## CaAuP [P63/mmc]
BLYP results
formation energy from the elements: -1.0 eV per atom

## Pt4CoFe3 [P4/mmm, #123]
SevenNet-l3i5 (machine-learned potential) results
formation energy from the elements: -0.1 eV per atom

## Pt2NbMg [P4/mmm, #123]
GGA-PBEsol results
formation energy from the elements: -0.8 eV per atom

## PtMn5 [Cmmm, #65]
r2SCAN meta-GGA results
formation energy from the elements: -0.3 eV per atom